Crystal, Symmetry, System, Method, Remark, Formation energy [eV]
Ba2IrAgC, P4/mmm, "neutral Ir-on-Ag antisite, 30-atom cell, from the pure elements", DFT (LDA), -, 1.57
Hf2PtSe4Te2, -, "neutral Te_{Se} (site 2 of 4) in a sheet, 27-atom supercell, referenced to the pure elements", r2SCAN+rVV10+SOC, doubtful: it includes the strain energy of another functional's geometry, 0.74
Rb2KTeH, P4/mmm, "neutral K_{i}, 40-atom supercell, referenced to the pure elements", MS2, doubtful: it includes the strain energy of another functional's geometry, 2.78
Cd3Zn2S4Te, Imm2, "neutral Zn_{Cd} (site 1 of 3), 30-atom supercell, referenced to the pure elements", vdW-DF2, doubtful: it includes the strain energy of another functional's geometry, -0.69
MgCu2P2O8, C2, "neutral Cu vacancy (site 1 of 2), 52-atom cell, from the pure elements", r2SCAN+D3(BJ), doubtful: it includes the strain energy of another functional's geometry, 2.79
TaPt2SSe5, Cm, "neutral V_{Se} (site 1 of 5), 36-atom supercell, referenced to the pure elements", r2SCAN+rVV10, doubtful: a reported test of magnetic order or of stability may not show what is said of it, 0.37
Mg3Cd4ZnO8, Pmm2, "neutral V_{O} (next to 1 Cd and 5 Mg), 32-atom supercell, referenced to the pure elements", r2SCAN+D3(BJ)-ATM, doubtful: it includes the strain energy of another functional's geometry, 5.25
Ca2PdCuAl4, Amm2, "neutral Pd vacancy, 32-atom cell, from the pure elements", rev-vdW-DF2, doubtful: it includes the strain energy of another functional's geometry, 2.64
Au8Cu3, C2/m, "neutral V_{Au} (site 4 of 4), 33-atom host supercell, Cu-rich regime", rev-vdW-DF2, doubtful: it includes the strain energy of another functional's geometry, 0.74
ZrSn4S7Se3, P3m1, "neutral S_{i}, 45-atom supercell, referenced to the pure elements", r2SCAN+D3(BJ), -, 1.02
MgNbPt2, P4/mmm, "neutral Nb vacancy, 32-atom cell, from the pure elements", vdW-DF3-opt2, doubtful: it includes the strain energy of another functional's geometry, 2.79
osmium monosilicide, Pm-3m, "neutral V_{Os}, 32-atom host supercell, Si-rich regime", vdW-DF-cx, doubtful: it includes the strain energy of another functional's geometry, 1.13
VWRu6, P-6m2, "neutral Vac_{Ru} (site 1 of 2), 24-atom supercell, referenced to the pure elements", AM05, doubtful: it includes the strain energy of another functional's geometry, 2.99
Nb3CN2, Cmc21, "neutral V_{Nb} (next to 1 C and 5 N), 24-atom supercell, referenced to the pure elements", vdW-DF3-opt1, doubtful: it includes the strain energy of another functional's geometry, 3.36
Sr3PdSn3Bi2, P31m, "neutral Sn_{Bi}, 27-atom supercell, referenced to the pure elements", MS1, doubtful: it includes the strain energy of another functional's geometry, 0.25
Sc3P, Pnma, "neutral Sc vacancy (14-fold site), 32-atom cell, Sc-rich", r2SCAN+rVV10, -, 2.84